Computed values

Compound & Symmetry & System & Theory & Calculated bandgap energy [eV] \\
\hline
CaZnP & C2/m & [010] axis strained uniaxially by +2% & evGW0@r²SCAN & 1.23 \\
ZnAlBO$_4$ & I$\bar{4}$ & P = 4 GPa & DD-r²SCANH & 8.25 \\